Calculated properties

Within r2SCAN on r2SCAN+rVV10 geometries, a t-ZrO2 (112) slab in vacuum (P42/nmc, 8 cation layers) (indexed with a = 3.6 Å, b = 3.6 Å, c = 5.2 Å, coverage of 1 H2O per 37 Å² on each surface) (remark: not checked against measurements; it may have no barrier to the lower form; sensitive to the arrangement of H; only metastable) is found to have a vacuum-level difference ΔE_vac between the two sides (absolute value) of 0.01 eV.
Within r2SCAN+rVV10, a t-Hf0.5Zr0.5O2 (101) slab in vacuum (P42/nmc, 5 cation layers) (3 NH3 adsorbed on each side of the slab per 45 Å² cell, Hf and Zr on alternating planes, indexed to a 3.6 × 3.6 × 5.2 Å bulk cell) (remark: not checked against measurements; it may have no barrier to the lower form; some molecules are loosely bound and turn easily; sensitive to the arrangement of H; only metastable) is found to have a vacuum-level difference ΔE_vac between the two sides (absolute value) of 0.36 eV and an ionisation energy change ΔIE from the bare film (bulk band-edge reference, two-face average) of -1.82 eV.
a slab model of the monoclinic HfO2 (010) surface (P21/c, free-standing, 6 cation layers) (each surface carrying 3 added H2O per 26 Å²) was studied in PBEsol on r2SCAN+rVV10 geometries (remark: not checked against measurements; some molecules are loosely bound and turn easily; sensitive to the arrangement of H), where its vacuum-level difference ΔE_vac between the two sides (absolute value) equals 0.02 eV.